Calculated properties

DD-PBE0 gives vacant O site in low-density amorphous InGaZnO4 (mass density 5.53 g/cm³) (avg. over sites) (remark: a learned potential made the glass; not checked against measurements) a lowest single-hop vacancy migration barrier, charge +2 of 0.71 eV.